First-principles data

* Fe in Im3̄m, Cl interstitial, ferromagnetic host, a further low-energy position, chlorine adjacent to 5 iron atoms, 1.47 Å from the closest iron site of the undistorted lattice: RPBE minimum Cl-Fe distance 1.99 Å